Calculated properties

Zn4TeS3 (Pmn21) (temperature: 600, bands: hse06, carriers: holes, doping: 19) was studied in strained cells' levels (r2SCAN, without spin-orbit coupling), where its valence-band deformation potential equals 2.2 eV.

Cd4ZnSe5 (R3m, rhombohedral) was studied in strained cells' levels (r2SCAN, without spin-orbit coupling), where its valence-band deformation potential equals 2.0 eV.